Calculated properties

* a-Al<sub>21.3</sub>Hf<sub>18.1</sub>O<sub>45.4</sub>N<sub>15.1</sub>: r2SCAN+rVV10 (remark: a learned potential made the glass) ρ 6.688 g/cc, Young's modulus E 161 GPa, average coordination number of the cations 5.15, average distance between bonded atoms 1.985 angstrom, formation energy per atom (E<sub>form</sub>) -2.92 eV atom⁻¹
* amorphous germanium-arsenic-selenium (35 at.% Ge, 34 at.% As and 31 at.% Se): r2SCAN with HSE06's shift (remark: a learned potential made the glass; this method failed a lab check: Tauc gap, between like materials) calculated Tauc gap energy E<sub>T</sub> 0.859 eV
* amorphous gallium-germanium-selenium (20 at.% Ga, 44 at.% Ge and 36 at.% Se): r2SCAN+rVV10 (remark: a learned potential made the glass) ρ 4.955 g/cc, Young's modulus E 54.8 GPa, average coordination number 3.49, average distance between bonded atoms 2.477 angstrom, formation energy per atom (E<sub>form</sub>) -0.181 eV atom⁻¹
* amorphous Ge44As25S31: r2SCAN+rVV10 (remark: a learned potential made the glass) ρ 4.237 g/cc, Young's modulus E 44.0 GPa, average coordination number 3.14, average distance between bonded atoms 2.404 angstrom, formation energy per atom (E<sub>form</sub>) -0.0583 eV atom⁻¹
* amorphous Ge29Sn8Se42S21: r2SCAN with HSE06's shift (remark: a learned potential made the glass) optical constant n at 1550 nm 2.498
* a-Ta<sub>18</sub>Al<sub>6.9</sub>Hf<sub>6.6</sub>O<sub>68.5</sub>: r2SCAN+rVV10 (remark: a learned potential made the glass) ρ 7.408 g/cc, Young's modulus E 118 GPa, average coordination number of the cations 5.71, average distance between bonded atoms 1.980 angstrom, formation energy per atom (E<sub>form</sub>) -3.18 eV atom⁻¹
* amorphous germanium-arsenic-selenium (20 at.% Ge, 8 at.% As and 72 at.% Se): r2SCAN+rVV10 (remark: a learned potential made the glass) ρ 4.204 g/cc, Young's modulus E 13.9 GPa, average coordination number 2.48, average distance between bonded atoms 2.387 angstrom, formation energy per atom (E<sub>form</sub>) -0.121 eV atom⁻¹
* amorphous Ge22Sb7Se43Te28: r2SCAN+rVV10 (remark: a learned potential made the glass) ρ 4.865 g/cc, Young's modulus E 18.7 GPa, average coordination number 2.55, average distance between bonded atoms 2.528 angstrom, formation energy per atom (E<sub>form</sub>) -0.100 eV atom⁻¹